DFT results

Compound  System  Method  Remark  Result
amorphous SiO$_2$ with 4.1 OH/nm²  band of the bend of OH bonded to Si (mixed with the Si-O stretch of OH bonded to Si; the higher in wavenumber of 2 such; 2 modes per cell) at the reacting site before the step O-H* + O-MoCl4* → (O)2MoCl3* + HCl (earlier: MoCl5 binds at O-H and loses Cl as HCl), 1.5 nm² cell  r²SCAN+rVV10  such values missed their lab check in r2SCAN+rVV10; one small patch, and a learned potential made the glass  mean harmonic wavenumber weighted by IR intensity 879 cm-1
β-Si$_3$N$_4$(0001) covered with NH$_2$ (6.0 nm⁻²) and NH (6.0 nm⁻²)  band of the antisymmetric deformation of CH3 bonded to Si (4 modes per cell) at the reacting site after the step N-H* + SiMe3Cl → N-SiMe2Cl* + CH4, 1.5 nm² cell  PBEsol  such values missed their lab check in r2SCAN+rVV10; the product may have lower forms  mean harmonic wavenumber weighted by IR intensity 1380 cm-1
H–Si(100)(2×1) with one Si–H bond per dimer atom  band of the symmetric C-H stretch of CH3 bonded to C (one mode per cell) at the reacting site after the step Si-H* + Si(nPr)Cl3 → Si-Si(nPr)Cl2* + HCl, 1.2 nm² cell  PBEsol  the product may have lower forms  harmonic frequency ω 2941 cm-1
hydroxylated ($\bar{1}$11)-oriented monoclinic HfO$_2$ surface with 2.3 × 10¹⁴ terminal and 2.3 × 10¹⁴ bridging OH per cm²  band of the antisymmetric deformation of CH3 bonded to Si (6 modes per cell) at the reacting site after the step O-H* + SiMe3(NMe2) → O-SiMe3* + HNMe2, 1.3 nm² cell  rev-vdW-DF2  such values missed their lab check in r2SCAN+rVV10; the product may have lower forms  mean harmonic wavenumber weighted by IR intensity 1406 cm-1
hydroxylated α-Al2O3(0001), with 15.3 bridging OH per nm²  band of the C-C stretch of CH bonded to two C and Hf (mixed with the bend of CH bonded to two C and Hf; the highest in wavenumber of 4 such; one mode per cell) at the reacting site after the step O-H* + Hf(MeCp)2Me(OMe) → O-Hf(MeCp)2(OMe)* + CH4, 1.4 nm² cell  rev-vdW-DF2  such values missed their lab check in r2SCAN+rVV10; the product may have lower forms  harmonic frequency ω 1489 cm-1